Simulation summary

Compound, Symmetry, System, Method, Remark, Result
tetragonal Cd3BeTe4, "I-42m, No. 121", "(102) slab, Te termination above Cd3BeTe2, from the bulk band edges", r2SCAN+rVV10, -, E_vac − E_CBM 3.83 eV
orthorhombic PNF2, "Cmc2_1, No. 36", "(010) slab, 2 F termination above P, from the bulk band edges", HSE06, -, E_vac − E_CBM 1.07 eV
AgB4O6F, C2, "(001) surface, ending in O over BO", r2SCAN, -, specific surface energy 0.09 J m⁻²
Sc2WO6, P42/mnm, "Cl on O's site, site 4f at 0.29 0.29 0", r2SCAN with HSE06 band edges, further charges may be stable, unpaired electron count at charge +1 0.00; unpaired electron count at charge 0 1
LaV0.75Pd0.25O3, "P2_1/c, No. 14", random-alloy phase, r2SCAN+U, -, volume 12.5 A^3/atom
orthorhombic LiZn(CO3)(OH), "Pmn2_1, No. 31", "Cl_O, Wyck. 2a, frac. coords. 0 0.53 0.94, most defect-favoring growth limit", r2SCAN with HSE06 band edges, -, defect formation enthalpy with the Fermi energy at midgap 1.73 eV
beta-GeSe2, P21/c, "(011) surface, ending in 2 Se over Se, Se, Ge and 2 Ge, from the bulk band edges", r2SCAN+rVV10, -, E_vac − E_CBM 4.12 eV
diamond cubic Si, Fd-3m, Al on Si's site next to Ge on Si's site, r2SCAN, -, "binding energy E_b ((Al_Si-Ge_Si)⁻ formed from Al_Si⁻ + Ge_Si⁰, isolated defects minus complex) 0.07 eV"
tetragonal In2TeS4, "I4/m, No. 87", "(110) slab, a half layer of Te termination above S", r2SCAN+rVV10, -, perpendicular relaxation of the outermost tellurium atoms away from the slab's central plane -0.33 Å
byströmite (magnesium antimonate), -, "(110) slab, 3 O termination above Mg2Sb4O6, from the bulk band edges", HSE06, -, E_vac − E_CBM 6.09 eV
HfZrO4, Pc, "vacancy of O next to interstitial H, an ordered alloy", HSE06, -, "binding energy E_b ((V_O-H_i)³⁺ formed from V_O²⁺ + H_i⁺, isolated defects minus complex) -0.13 eV; binding energy E_b ((V_O-H_i)⁻ formed from V_O⁰ + H_i⁻, isolated defects minus complex) 0.76 eV; binding energy E_b ((V_O-H_i)²⁻ formed from V_O⁻ + H_i⁻, isolated defects minus complex) 0.68 eV; binding energy E_b ((V_O-H_i)³⁻ formed from V_O²⁻ + H_i⁻, isolated defects minus complex) 0.57 eV"
rhombohedral Ca2Hf7O16, "R-3, No. 148", -, r2SCAN, -, formation energy -3.74 eV atom⁻¹